Simulation summary

Task: estimate the r²SCAN+rVV10 result for tin monoxide (Pmn2₁) (-2% biaxial strain in the (001) plane).
Answer: minimum optical phonon frequency ω_min at the Γ point (imaginary modes negative) 101.4 cm-1

Q: What does DFT (PBEsol) give for WPdPt (Cmcm) (+2.4% biaxial strain in the (100) plane)?
A: The minimum optical phonon frequency ω_min at the Γ point (imaginary modes negative) is 76.55 cm-1.

Q: What does DFT (PBEsol) give for CuZn2Ga (P4/mmm)?
A: The minimum optical phonon frequency ω_min at the Γ point (imaginary modes negative) is 106.1 cm-1.

Task: estimate the HSE06 hybrid DFT result for ScPd2Zn3 (P6/mmm).
Answer: minimum optical phonon frequency ω_min at the Γ point (imaginary modes negative) 32.94 cm-1

Q: What does DFT (PBEsol) give for cesium tantalate (Cmmm)?
A: The minimum optical phonon frequency ω_min at the Γ point (imaginary modes negative) is -130.0 cm-1.

Task: estimate the r2SCAN meta-GGA result for AlTaO4 (F-43m).
Answer: minimum optical phonon frequency ω_min at the Γ point (imaginary modes negative) 48.56 cm-1

Task: estimate the HSE06 hybrid DFT result for D022 niobium trialuminide (-0.8% biaxial strain in the (110) plane).
Answer: minimum optical phonon frequency ω_min at the Γ point (imaginary modes negative) 182.2 cm-1

Task: estimate the HSE06 hybrid DFT result for AlInEuGe₂ (P3m1).
Answer: minimum optical phonon frequency ω_min at the Γ point (imaginary modes negative) 61.16 cm-1

Task: estimate the vdW-DF2 result for KFrBr₂ (R-3m).
Answer: minimum optical phonon frequency ω_min at the Γ point (imaginary modes negative) 53.03 cm-1

Q: What does r2SCAN meta-GGA give for AlB2N3 (I-4m2) (+0.5% biaxial strain in the (001) plane)?
A: The minimum optical phonon frequency ω_min at the Γ point (imaginary modes negative) is 344.9 cm-1, the direction-averaged lattice contribution to the thermal conductivity at 300 K is 167.2 W/(m·K), the in-plane (⊥ c) lattice thermal conductivity at 300 K is 193.8 W/(m·K) and the average κL at 300 K (isotopically pure) is 179.6 W/(m·K).

Task: estimate the DFT-LDA result for Nb₂Li₂Se₃Te (P3m1).
Answer: minimum optical phonon frequency ω_min at the Γ point (imaginary modes negative) 44.41 cm-1

Task: estimate the r²SCAN+D3(BJ) result for WNbSe₃Te (P3m1).
Answer: minimum optical phonon frequency ω_min at the Γ point (imaginary modes negative) 21.13 cm-1

Task: estimate the DFT (PBEsol) result for IST (Immm) (at 0.5 GPa).
Answer: minimum optical phonon frequency ω_min at the Γ point (imaginary modes negative) 42.55 cm-1

Q: What does PBEsol+D3 give for γ-H₄NBr (P4/nmm) (+1.5% uniaxial strain along [100])?
A: The minimum optical phonon frequency ω_min at the Γ point (imaginary modes negative) is 77.63 cm-1.

Q: What does DFT (PBEsol) give for Ir₂CaBaGe₆ (Amm2) (at 3 GPa)?
A: The minimum optical phonon frequency ω_min at the Γ point (imaginary modes negative) is 78.79 cm-1.

Q: What does r2SCAN meta-GGA give for PbTe₂ (I4/mcm) (+6.75% shear strain between [110] and [001])?
A: The minimum optical phonon frequency ω_min at the Γ point (imaginary modes negative) is -28.84 cm-1.

Q: What does DFT (PBEsol) give for Ga3P2As (I-4m2) (-3% biaxial strain in the (001) plane, other dimensions held)?
A: The minimum optical phonon frequency ω_min at the Γ point (imaginary modes negative) is 72.35 cm-1.

Task: estimate the DFT (PBEsol) result for AgYAs (P-6m2).
Answer: minimum optical phonon frequency ω_min at the Γ point (imaginary modes negative) 32.68 cm-1

Task: estimate the HSE06 hybrid DFT result for Ga₂ZnPd₄Sc (P4/mmm).
Answer: minimum optical phonon frequency ω_min at the Γ point (imaginary modes negative) 74.79 cm-1

Task: estimate the HSEsol result for Mg3Hg2Te5 (R3m).
Answer: minimum optical phonon frequency ω_min at the Γ point (imaginary modes negative) 17.51 cm-1

Q: What does DFT (PBEsol) give for Al₂InScN₄ (P2/m) (at 2 GPa)?
A: The minimum optical phonon frequency ω_min at the Γ point (imaginary modes negative) is 155.6 cm-1, the direction-averaged lattice contribution to the thermal conductivity at 300 K is 15.44 W/(m·K) and the average κL at 300 K (isotopically pure) is 15.46 W/(m·K).

Q: What does r2SCAN meta-GGA give for Ga₂Se₅ (I4/m)?
A: The minimum optical phonon frequency ω_min at the Γ point (imaginary modes negative) is 93.29 cm-1, the direction-averaged lattice contribution to the thermal conductivity at 300 K is 2.877 W/(m·K), the in-plane (⊥ c) lattice thermal conductivity at 300 K is 2.208 W/(m·K), the c-axis phonon thermal conductivity κph at T = 300 K is 4.215 W/(m·K) and the average κL at 300 K (isotopically pure) is 2.913 W/(m·K).

Task: estimate the DFT (PBEsol) result for La5Ga (Cmmm) (remark: doubtful: it relaxed to a cell whose proportions differ from the given one's by over 8%).
Answer: minimum optical phonon frequency ω_min at the Γ point (imaginary modes negative) 24.40 cm-1

Task: estimate the MACE-MPA-0 (machine-learned potential) result for AuAg₂Hf (I4/mmm).
Answer: minimum optical phonon frequency ω_min at the Γ point (imaginary modes negative) 92.64 cm-1

Task: estimate the r2SCAN meta-GGA result for Na₄H₄TeSSe₂ (Cm).
Answer: minimum optical phonon frequency ω_min at the Γ point (imaginary modes negative) 46.56 cm-1, average high-frequency dielectric constant 3.562 and static refractive index n(0) averaged over directions 1.887

Task: estimate the HSE06 hybrid DFT result for cubic perovskite FeBaO₃ (at 6 GPa).
Answer: minimum optical phonon frequency ω_min at the Γ point (imaginary modes negative) 180.8 cm-1

Q: What does PET-MAD-S 1.6 (machine-learned potential) give for Au₂Cs₄PSb (Amm2)?
A: The minimum optical phonon frequency ω_min at the Γ point (imaginary modes negative) is 33.13 cm-1.

Task: estimate the r2SCAN meta-GGA result for GaB₃As₃P (P3m1).
Answer: minimum optical phonon frequency ω_min at the Γ point (imaginary modes negative) 72.57 cm-1

Task: estimate the PET-OMat-S (machine-learned potential) result for zinc indium selenide (P-42m).
Answer: minimum optical phonon frequency ω_min at the Γ point (imaginary modes negative) 55.54 cm-1

Q: What does DFT (PBEsol) give for K2AsF5 (I4mm)?
A: The minimum optical phonon frequency ω_min at the Γ point (imaginary modes negative) is 54.16 cm-1, the average high-frequency dielectric constant is 2.194, the static refractive index n(0) averaged over directions is 1.481 and the Δn (ne − no) is -0.060.

Task: estimate the r2SCAN meta-GGA result for ZnNaCs₂F₆ (Fm-3m).
Answer: minimum optical phonon frequency ω_min at the Γ point (imaginary modes negative) 80.86 cm-1

Task: estimate the HSE12 result for Ba₃GeO₅ (P-43m).
Answer: minimum optical phonon frequency ω_min at the Γ point (imaginary modes negative) 61.02 cm-1